Calculated properties

Crystal, Space group, System, Theory, Remark, Defect formation energy [eV]
In3GaN3As, "P3m1, #156", "neutral Ga vacancy, 32-atom host supercell, chemical potentials taken from the elemental phases", PBEsol, doubtful, 2.98